Computed values

At the r²SCAN+rVV10 level, a top Cr atom (originally bonded to 5 F) carrying 2 Cl (the surface has 2 F fewer) on CrF3(01-12) surface at its five-coordinated site (1.27 nm² cell) (remark: a state may be metastable) shows a QTAIM charge of the Cr atom of 1.94 e, a sum of the Bader charges of the ligands of -1.09 e, an outward relaxation of the Cr atom of 0.11 Å, a shortest bond length between the Cr atom and the surface of 1.88 Å and a remaining surface coordination of the Cr atom, ligands excluded of 4.
At the DFT-r2SCAN level, chromium in an interstitial position in MgZn3Se4 (magnesium zinc selenide) in P-43m (an ordered alloy) shows a QTAIM charge of the Cr atom with the defect in the +2 charge state of 1.08 e and a QTAIM charge of the Cr atom with the defect in the +1 charge state of 0.80 e.